{"formula": "Ca4V2O9", "sg": "P-3c1, trigonal", "xc": "r2SCAN", "hole polaron level depth (ε_pol − E_VBM) [eV]": 2.09, "EST (hole) [eV]": 0.86, "depth of the small hole polaron state localised on oxygen [eV]": 2.09}
{"formula": "MgHfO3", "sg": "R3c", "xc": "r2SCAN", "hole polaron level depth (ε_pol − E_VBM) [eV]": 2.14, "EST (hole) [eV]": 0.80, "depth of the small hole polaron state localised on oxygen [eV]": 2.14}
{"formula": "Li6Zr2O7", "sg": "C2/c, monoclinic", "xc": "r2SCAN", "hole polaron level depth (ε_pol − E_VBM) [eV]": 2.36, "EST (hole) [eV]": 0.876}
{"formula": "monoclinic dilithium carbonate", "xc": "r2SCAN", "hole polaron level depth (ε_pol − E_VBM) [eV]": 2.66, "EST (hole) [eV]": 1.132}
{"formula": "tetragonal strontium hafnium oxide", "xc": "r2SCAN", "hole polaron level depth (ε_pol − E_VBM) [eV]": 1.56, "EST (hole) [eV]": 0.49, "depth of the small hole polaron state localised on oxygen [eV]": 1.56}
{"formula": "BaBe(PO4)F", "sg": "Cc, monoclinic", "xc": "r2SCAN", "hole polaron level depth (ε_pol − E_VBM) [eV]": 2.94, "EST (hole) [eV]": 1.26, "depth of the small hole polaron state localised on oxygen [eV]": 2.94}
{"formula": "thulium gallium garnet (Tm3Ga5O12)", "xc": "r2SCAN", "hole polaron level depth (ε_pol − E_VBM) [eV]": 2.12, "EST (hole) [eV]": 0.607}
{"formula": "Li3Zn2SbO6", "sg": "C2/m, monoclinic", "xc": "r2SCAN", "hole polaron level depth (ε_pol − E_VBM) [eV]": 1.74, "EST (hole) [eV]": 0.66}
{"formula": "delafossite LaCuO2", "xc": "r2SCAN", "hole polaron level depth (ε_pol − E_VBM) [eV]": 1.02, "EST (hole) [eV]": 0.42}
{"formula": "HfSi2O6", "sg": "C2/c", "xc": "r2SCAN", "hole polaron level depth (ε_pol − E_VBM) [eV]": 2.38, "EST (hole) [eV]": 0.83}
{"formula": "Zn(IO3)(OH)", "sg": "Cc", "xc": "r²SCAN+rVV10", "hole polaron level depth (ε_pol − E_VBM) [eV]": 1.70, "EST (hole) [eV]": 0.619}
{"formula": "magnesium zirconium trioxide", "sg": "R3c, rhombohedral", "xc": "r2SCAN", "hole polaron level depth (ε_pol − E_VBM) [eV]": 2.06, "EST (hole) [eV]": 0.79, "depth of the small hole polaron state localised on oxygen [eV]": 2.06}
{"formula": "Ge5F12", "sg": "P21/c", "xc": "r²SCAN+rVV10", "hole polaron level depth (ε_pol − E_VBM) [eV]": 3.45, "EST (hole) [eV]": 1.511}
{"formula": "ordered Mg0.75Zn0.25O", "sg": "Pm-3m, cubic", "xc": "r2SCAN", "hole polaron level depth (ε_pol − E_VBM) [eV]": 1.09, "EST (hole) [eV]": 0.104}
{"formula": "Ga4Ge2O8(OH)F3", "sg": "Pc", "xc": "r2SCAN", "hole polaron level depth (ε_pol − E_VBM) [eV]": 2.29, "EST (hole) [eV]": 0.913}
{"formula": "Mg2ZnO3", "sg": "P-3m1, trigonal", "xc": "r2SCAN", "hole polaron level depth (ε_pol − E_VBM) [eV]": 1.48, "EST (hole) [eV]": 0.51, "depth of the small hole polaron state localised on oxygen [eV]": 0.00}
{"formula": "LiNbO3-type lithium metatantalate", "xc": "r2SCAN", "hole polaron level depth (ε_pol − E_VBM) [eV]": 2.25, "EST (hole) [eV]": 0.791}
{"formula": "Zr3SiO8", "sg": "I-42m, tetragonal", "xc": "r2SCAN", "hole polaron level depth (ε_pol − E_VBM) [eV]": 1.40, "EST (hole) [eV]": 0.484}
{"formula": "tristrontium aluminate", "sg": "I4/mmm, tetragonal", "xc": "r2SCAN", "hole polaron level depth (ε_pol − E_VBM) [eV]": 0.96, "EST (hole) [eV]": 0.26}
{"formula": "zinc diazide", "sg": "P21/c, monoclinic", "xc": "r²SCAN+rVV10", "hole polaron level depth (ε_pol − E_VBM) [eV]": 2.19, "EST (hole) [eV]": 0.774}
{"formula": "TeSO4", "sg": "Cc, monoclinic", "xc": "r2SCAN", "hole polaron level depth (ε_pol − E_VBM) [eV]": 2.46, "EST (hole) [eV]": 0.99}
{"formula": "Na2ZrSiO5", "sg": "P21/c", "xc": "r2SCAN", "hole polaron level depth (ε_pol − E_VBM) [eV]": 2.36, "EST (hole) [eV]": 0.925}
{"formula": "rhombohedral barium carbodiimide", "xc": "r2SCAN", "hole polaron level depth (ε_pol − E_VBM) [eV]": 1.32, "EST (hole) [eV]": 0.51}
{"formula": "rubidium hexafluorohafnate(IV)", "sg": "P-3m1, trigonal", "xc": "r2SCAN", "hole polaron level depth (ε_pol − E_VBM) [eV]": 4.92, "EST (hole) [eV]": 1.916}
{"formula": "Na2In2SiS6", "sg": "Cc", "xc": "r²SCAN+rVV10", "hole polaron level depth (ε_pol − E_VBM) [eV]": 1.50, "EST (hole) [eV]": 0.468}
{"formula": "BiMgO3", "sg": "R3", "xc": "r2SCAN", "hole polaron level depth (ε_pol − E_VBM) [eV]": 1.04, "EST (hole) [eV]": 0.44}
{"formula": "Ba6HfO8", "sg": "Fm-3m, cubic", "xc": "r2SCAN", "hole polaron level depth (ε_pol − E_VBM) [eV]": 1.57, "EST (hole) [eV]": 0.533}
{"formula": "BiCd2O2(AsO4)", "sg": "Cmc21", "xc": "r2SCAN", "hole polaron level depth (ε_pol − E_VBM) [eV]": 1.00, "EST (hole) [eV]": 0.387}
{"formula": "monoclinic zinc molybdenum oxide", "xc": "r2SCAN", "hole polaron level depth (ε_pol − E_VBM) [eV]": 1.48, "EST (hole) [eV]": 0.42, "depth of the small hole polaron state localised on oxygen [eV]": 1.48}
{"formula": "MgSi16O32", "sg": "P2/m, monoclinic", "xc": "r2SCAN", "hole polaron level depth (ε_pol − E_VBM) [eV]": 2.21, "EST (hole) [eV]": 0.892}
{"formula": "CeHf3O8", "sg": "P1", "xc": "r2SCAN", "hole polaron level depth (ε_pol − E_VBM) [eV]": 1.48, "EST (hole) [eV]": 0.57, "depth of the small hole polaron state localised on oxygen [eV]": 1.48}
{"formula": "pyrochlore cadmium pyrotantalate", "xc": "r2SCAN", "hole polaron level depth (ε_pol − E_VBM) [eV]": 1.68, "EST (hole) [eV]": 0.442}